First-principles data

When cubic MnFe<sub>2</sub>Ge [#216] is calculated with PBEsol+DMFT, the largest lasting moment of a d shell in the paramagnet is 2.213 μB and the largest instantaneous moment of a d shell is 2.513 μB. When Ga substituting for Tl in Tl2Pt2O7 [Fd-3m] (1 in 8) is calculated with DFT-r2SCAN, the theoretical widest gap near the Fermi level is 1.097 eV and the theoretical gap between filled and empty levels is 1.097 eV. We ran PET-MAD-S 1.6 (machine-learned potential) on a cadmium dopant on a tantalum site (Cd<sub>Ta</sub>) in tetragonal Ta<sub>2</sub>Si [#140] (1 in 16) and found that its substitution energy is 2.57 eV. We ran PBEsol+D3(BJ) on an antimony dopant on a tellurium site (Sb<sub>Te</sub>) (next to 3 Cd and 1 Mg) in trigonal Mg<sub>3</sub>Cd<sub>3</sub>S<sub>4</sub>Te<sub>2</sub> [#156] (1 in 8) (remark: doubtful: the moment doesn't fit the electron count, so bands are partly filled on this k-mesh) and found that its theoretical gap between filled and empty levels is 0.000 eV. We ran DFT-HSE06 on a (10-10) film of LiLaAg2P2 (about 15 Å thick (on the ordered crystal's own axes), with Au for the outermost Ag) and found that its theoretical band gap is 0.59 eV. When Pb substituting for In (next to 2 As and 2 P) in In2Ga5P6As [P1] (1 in 4) is calculated with DFT-PBEsol, the substitution energy is 1.51 eV. When monoclinic TaNbO<sub>5</sub> [#8] is calculated with DFT-PBEsol, the electron effective mass is 0.74 electron masses. We ran DFT-r2SCAN on rhombohedral SrNiAl<sub>2</sub> [#166] and found that its density of states within about 0.4 eV of the Fermi level is 0.639 states/eV per atom.